Computed values

| Crystal | Case | Functional | Remark | Result |
|---|---|---|---|---|
| a-HfO2 with a surface OH coverage of 6.7 per nm² | reaction O-H* + HfCp(NMe2)3 → O-Hf(C5H5)(NMe2)2* + HNMe2 (HfCp(NMe2)3 = (cyclopentadienyl)tris(dimethylamido)hafnium) at a full inhibitor layer of benzenethiol (bound by PhSH + OH* → C6H5S* + H2O; 4.2 per nm²), less one molecule per cell,, 1.19 nm² of surface per supercell | rev-vdW-DF2//r²SCAN+rVV10 | not checked against measurements; a surface atom is drawn up, over an unknown barrier; from a constrained structure, not a true saddle; one patch of a glass that a learned potential made; the true top may be higher | transition-state energy relative to the separated reactants 0.27 eV; activation barrier from the adsorbed state 1.04 eV; shift of the transition-state energy by the inhibitor, inhibited less uninhibited surface, each at its best site 1.67 eV |
| a-Al2O3 with a surface OH coverage of 7.2 per nm² | reaction [C4H9O3P]H* + Ru(EtCp)2 → [C4H9O3P]Ru(EtCp)* + EtCpH (Ru(EtCp)2 = bis(ethylcyclopentadienyl)ruthenium) at a full inhibitor layer of butylphosphonic acid (bound by BuPO3H2 + OH* → PC4H10O3* + H2O; 5.4 per nm²), 1.11 nm² of surface per supercell | rev-vdW-DF2//r²SCAN+rVV10 | not checked against measurements; an unconfirmed saddle; one patch of a glass that a learned potential made; the reference layer relaxed to a lower form; the slab has a lower form | transition-state energy relative to the separated reactants 2.86 eV; activation barrier from the adsorbed state 3.53 eV |